First-principles data

crystal; space group; system; method; remark; result
rock-salt PbSe; Fm-3m; interstitial Mo; HSE06; "a lower state may be missing; a charge may not be stable; this method missed its lab check on levels"; "zero-phonon energy for hole capture at a centre of charge +2 0.44 eV; relaxation energy for hole capture in charge state +2 0.28 eV; ⟨ħω⟩ (h⁺ capture, initial q = +2) 11 meV; Huang–Rhys factor (lower bound) for hole capture in the +2 charge state 25.1; classical barrier ΔE_b for non-radiative hole capture in the +2 charge state 0.02 eV"
alpha-quartz germanium dioxide; P3_121; Sc replacing Ge (Sc(Ge)); DD-RSH-CAM; this method missed its lab check on levels; "ZPL (e⁻ capture at q = 0) 4.83 eV; relaxation energy for electron capture in charge state 0 1.62 eV; average phonon energy for electron capture in charge state 0 63 meV; lower bound on the Huang–Rhys factor S for electron capture in charge state 0 25.9; classical electron capture barrier for charge state 0 1.59 eV; PL peak position for radiative electron capture by the 0 charge state 3.21 eV"